r²SCAN gives Ni$_5$Ir$_4$ (#139) a log moment slope with log volume of 3.77 and a hydrostatic bulk modulus of 260 GPa. r²SCAN gives MnIrS$_3$ (#148) a log moment slope with log volume of 0.81 and a hydrostatic bulk modulus of 101 GPa. r²SCAN predicts that hexagonal Ba$_3$YIr$_2$O$_9$ has a log moment slope with log volume of 1.55 and a hydrostatic bulk modulus of 133 GPa. r²SCAN predicts that chromium heminitride (#13) has a log moment slope with log volume of 1.15 and a hydrostatic bulk modulus of 149 GPa. Experiment gives Cr2N (P-31m) a bulk modulus of 275 GPa.